Crystal, Space group, Method, "Signed inversion gap at the r2SCAN level (positive if normal, negative if inverted) [eV]"
TiOsS, F-43m, r2SCAN with spin-orbit coupling, -0.74